DFT results

4H-silicon carbide, C–C defect pair (C_i–C_i), net spin 1 μB at charge +1 and 0 μB at charge 0 / HISS (remark: such values missed their lab check) / emission width at 0 K (electron capture at charge +1): 0.55 eV
monoclinic hafnium dioxide [P21/c, no. 14], H–Ti defect pair (H_i–Ti_Hf), net spin 0 μB at charge -1 and 1 μB at charge -2, in a metastable form at charge -1 / HSE06 (remark: one charge is never the lowest (negative U); the pair isn't bound at some charges; the host also self-traps holes; such values missed their lab check) / emission width at 0 K (hole capture at charge -2): 0.55 eV
β-gallia, vacancy–Li defect pair (VO–LiGa), on the Ga site with 4 O neighbours at a mean 1.84 Å and the O site with 3 Ga neighbours at a mean 1.91 Å, net spin 1 μB at charge +1 and 0 μB at charge 0 / HISS (remark: such values missed their lab check) / emission width at 0 K (electron capture at charge +1): 0.62 eV
α-quartz germanium oxide, Mg replacing Ge (MgGe), net spin 1 μB at charge +1 and 0 μB at charge 0 / HISS (remark: it has rearranged away from the named sites; the same atoms are lower as another defect; such values missed their lab check) / emission width at 0 K (electron capture at charge +1): 0.62 eV / emission width at 0 K (hole capture at charge 0): 0.59 eV
beta-silicon nitride [P63/m, no. 176], Ta in an interstitial position (Ta_i), net spin 3 μB at charge +2 and 2 μB at charge +1 / DD-r2SCAN (remark: such values missed their lab check) / emission width at 0 K (electron capture at charge +2): 0.53 eV / emission width at 0 K (hole capture at charge +1): 0.57 eV
monoclinic ZrO2 [P21/c], Se on O's site, on the O site with 3 Zr neighbours at a mean 2.09 Å, net spin 1 μB at charge +1 and 0 μB at charge 0 / HSE06 (remark: it has rearranged away from the named sites; one charge is never the lowest (negative U); the host also self-traps holes; such values missed their lab check) / emission width at 0 K (hole capture at charge 0): 0.46 eV
ordered Hf0.5Zr0.5O2 [Pc, no. 7], vacancy–La defect pair (VO–LaZr), on the O site with 1 Hf + 2 Zr neighbours at a mean 2.11 Å, net spin 1 μB at charge -2 and 0 μB at charge -3 / HSE06 (remark: one charge is never the lowest (negative U); the host also self-traps holes; such values missed their lab check) / emission width at 0 K (hole capture at charge -3): 0.45 eV
hexagonal boron nitride, N-site vacancy (VN), net spin 1 μB at charge 0 and 0 μB at charge -1 / r²SCAN (remark: such values missed their lab check) / emission width at 0 K (hole capture at charge -1): 0.53 eV
Si (silicon), In–Ga defect pair (InSi–GaSi), net spin 0 μB at charge 0 and 1 μB at charge -1 / r²SCAN (remark: such values missed their lab check) / emission width at 0 K (electron capture at charge 0): 0.14 eV / emission width at 0 K (hole capture at charge -1): 0.11 eV
diamond (carbon), Se at a substitutional site (SeC), net spin 0 μB at charge +2 and 1 μB at charge +1 / HSE06 (remark: such values missed their lab check) / emission width at 0 K (hole capture at charge +1): 0.40 eV
α-quartz SiO2 [P3221], C on O's site next to interstitial Li, net spin 2 μB at charge +1 and 1 μB at charge 0, in a metastable form at charge 0 / r²SCAN (remark: the pair isn't bound at some charges; such values missed their lab check) / emission width at 0 K (electron capture at charge +1): 0.70 eV / emission width at 0 K (hole capture at charge 0): 0.68 eV
AlN (aluminum nitride), H–Zn defect pair (H_i–Zn_Al), net spin 1 μB at charge -1 and 0 μB at charge -2 / DD-r2SCAN (remark: one charge is never the lowest (negative U); the pair isn't bound at some charges; such values missed their lab check) / emission width at 0 K (electron capture at charge -1): 0.84 eV / emission width at 0 K (hole capture at charge -2): 0.66 eV